First-principles data

Fe$_{3}$Ru$_{3}$TiHf$_{2}$Ge$_{3}$ (space group Imm2) by SevenNet-0 (machine-learned potential) (remark: without LO-TO splitting) → ω$_{max}$(Γ) 245 1/cm
AlW$_{2}$MoN$_{4}$ (space group P3m1) by PET-OMat-S (machine-learned potential) (remark: without LO-TO splitting) → ω$_{max}$(Γ) 903 1/cm
PbFCl-type BiOBr by MACE-MPA-0 (machine-learned potential) (remark: doubtful: it relaxed to a cell whose proportions differ from the given one's by over 8%; without LO-TO splitting) → ω$_{max}$(Γ) 481 1/cm
Cu4TiTe4 (space group I-42m) by r²SCAN (remark: without LO-TO splitting) → ω$_{max}$(Γ) 281 1/cm
Al$_{2}$ZrSi (space group I4/mmm) by LDA (remark: without LO-TO splitting) → ω$_{max}$(Γ) 340 1/cm
Ba5Ta4O15 (space group P-3m1), +3% biaxial strain in the (0001) plane, other dimensions held by r²SCAN (remark: without LO-TO splitting) → ω$_{max}$(Γ) 832 1/cm
ZrHfSi (space group P4/nmm) by HISS (remark: without LO-TO splitting) → ω$_{max}$(Γ) 347 1/cm
Ca$_{6}$S$_{5}$Se (space group C2/m), uniaxial [100] strain of -1% by PBEsol (remark: without LO-TO splitting) → ω$_{max}$(Γ) 276 1/cm
Zn$_{3}$Mg$_{2}$SeTe$_{4}$ (space group R3m) by PBEsol (remark: without LO-TO splitting) → ω$_{max}$(Γ) 308 1/cm
Zr$_{3}$S$_{2}$Se$_{4}$ (space group R3) by rVV10 (remark: without LO-TO splitting) → ω$_{max}$(Γ) 289 1/cm
In2AlN3 (space group P3m1), -2% biaxial strain in the (0001) plane by PBEsol (remark: without LO-TO splitting) → ω$_{max}$(Γ) 752 1/cm
MoP$_{2}$ (space group C2/m) by SevenNet-l3i5 (machine-learned potential) (remark: without LO-TO splitting) → ω$_{max}$(Γ) 410 1/cm
BeCaBaSb$_{2}$ (space group Cmc2$_{1}$), external pressure of 1 GPa by PBEsol (remark: without LO-TO splitting) → ω$_{max}$(Γ) 375 1/cm
PbAg$_{2}$SrCl$_{6}$ (space group R-3) by PBEsol (remark: without LO-TO splitting) → ω$_{max}$(Γ) 227 1/cm
CsScS2 (space group P63/mmc), -3% uniaxial strain along [1-100] by rVV10 (remark: without LO-TO splitting) → ω$_{max}$(Γ) 356 1/cm
SnInSb (space group P6$_{3}$mc), uniaxial [0001] strain of -2.4% by r²SCAN (remark: without LO-TO splitting) → ω$_{max}$(Γ) 133 1/cm